r2SCAN+rVV10 predicts that ScFBrI (space group R3m) has a computed Eg of 1.93 eV.

DFT-PBEsol predicts that ScGaAl₂N₄ (space group P4mm) (P = 6 GPa) has a computed Eg of 0.59 eV.

DFT-HSE06 gives CsLiCu₂Br₄ (space group I222) (under uniaxial strain of -0.5% in the [100] direction) a computed Eg of 3.72 eV.

AM05 predicts that Sc₂MnOs₂Sn (space group P-3m1) has a computed Eg of 0.00 eV.

GLLB-SC gives MgB2GeN4 (space group I-42m) (-2.4% uniaxial strain along [100]) a computed Eg of 5.21 eV.

HSEsol gives MgS (space group P6₃mc) a computed Eg of 4.40 eV.

GW (G₀W₀@HSE06) gives LiNaO (space group P4/nmm) a computed Eg of 4.64 eV.

PBEsol+SOC gives ZrPdNiSi2 (space group I-4m2) a computed Eg of 0.00 eV.

DFT-HSE06 predicts that Ba₂LaRuO₆ (space group R-3) (+0.75% biaxial strain parallel to (0001)) (remark: not the ground state) has a computed Eg of 2.24 eV.

DFT-HSE06 gives CuNiGe₃O₈ (space group Cm) (-2.25% biaxial strain parallel to (100)) a computed Eg of 3.58 eV.

DFT-HSE06 gives Ti₃GeO₈ (space group C222) a computed Eg of 4.04 eV.

WC gives YAuAgAl (space group F-43m) a computed Eg of 0.00 eV.